First-principles data

Sc4V2O9 (P-3c1) was studied in HSE06, where its theoretical minimum direct energy gap equals 2.98 eV. Within HSE06, triclinic Rb7Cu3O8 (P1) is found to have a theoretical minimum direct energy gap of 2.67 eV and a theoretical Eg^SOC of 2.62 eV. Within HSE06, trigonal K3Mg2CdH9 (P-3m1) is found to have a theoretical minimum direct energy gap of 2.91 eV and a theoretical Eg^SOC of 2.08 eV. Within HSE06, C16H12FNO5S (P-1) is found to have a theoretical minimum direct energy gap of 4.48 eV and a theoretical Eg^SOC of 4.44 eV. Within HSE06, monoclinic C14H18BrNO4S (P2_1) is found to have a theoretical minimum direct energy gap of 5.25 eV and a theoretical Eg^SOC of 5.22 eV. Within HSE06, tetragonal Al2SeS2 (I4_1md) is found to have a theoretical minimum direct energy gap of 3.93 eV and a theoretical Eg^SOC of 3.78 eV. Experiment gives ZnSe0.5Te0.5 (alloy, F-43m) a band gap of 2.12 eV and a band gap of 2.3 eV. monoclinic Zn2TeSe (Cm) was studied in HSE06, where its theoretical minimum direct energy gap equals 2.11 eV, its theoretical Eg^SOC equals 1.91 eV and its theoretical lowest direct bandgap including spin-orbit interaction equals 1.91 eV. rhombohedral YInS3 (R-3) was studied in HSE06, where its theoretical minimum direct energy gap equals 2.94 eV and its theoretical Eg^SOC equals 2.80 eV. Within HSE06, monoclinic NbVFe2Sb2 (Pm) is found to have a theoretical minimum direct energy gap of 0.24 eV. Within HSE06, monoclinic LuB12H12 (C2/c) is found to have a theoretical minimum direct energy gap of 1.63 eV. monoclinic CdIn2I2Cl2 (C2/m) was studied in HSE06, where its theoretical minimum direct energy gap equals 2.79 eV, its theoretical Eg^SOC equals 2.72 eV and its theoretical lowest direct bandgap including spin-orbit interaction equals 2.77 eV. Within HSE06, triclinic C6H28As4N2O20Zn4 (P-1) is found to have a theoretical minimum direct energy gap of 5.43 eV and a theoretical Eg^SOC of 5.35 eV. Within HSE06, tetragonal Cu2CoBr4 (I-42m) is found to have a theoretical minimum direct energy gap of 2.83 eV. monoclinic CuNiV4O12 (C2) was studied in HSE06, where its theoretical minimum direct energy gap equals 3.38 eV. Within HSE06, monoclinic TlCa2BiCl8 (P2/m) is found to have a theoretical minimum direct energy gap of 3.51 eV, a theoretical Eg^SOC of 2.57 eV and a theoretical lowest direct bandgap including spin-orbit interaction of 2.63 eV. monoclinic C4H4CdCl2N6 (C2/c) was studied in HSE06, where its theoretical minimum direct energy gap equals 5.46 eV and its theoretical Eg^SOC equals 5.45 eV. Within HSE06, monoclinic CuSb(PO4)2 (P2_1/m) is found to have a theoretical minimum direct energy gap of 1.04 eV and a theoretical Eg^SOC of 0.99 eV. orthorhombic Rb2PdVS4 (Fddd) was studied in HSE06, where its theoretical minimum direct energy gap equals 0.84 eV. triclinic C5H7N5O6 (P-1) was studied in HSE06, where its theoretical minimum direct energy gap equals 4.23 eV and its theoretical Eg^SOC equals 4.23 eV. monoclinic KCuOsCl6 (C2) was studied in r2SCAN+rVV10, where its theoretical minimum direct energy gap equals 0.35 eV and its theoretical Eg^SOC equals 0.05 eV. monoclinic SrGa2UBr8 (P2/m) was studied in r2SCAN+U, where its theoretical minimum direct energy gap equals 1.25 eV and its theoretical Eg^SOC equals 1.26 eV. Li2CaNpCl8 (P-1) was studied in HSE06, where its theoretical minimum direct energy gap equals 3.56 eV. VO(H2PO2)2·H2O (C2/c) was studied in HSE06, where its theoretical minimum direct energy gap equals 4.29 eV. triclinic CeHf3O8 (P1) was studied in HSE06, where its theoretical minimum direct energy gap equals 3.73 eV, its theoretical Eg^SOC equals 3.54 eV and its theoretical lowest direct bandgap including spin-orbit interaction equals 3.59 eV.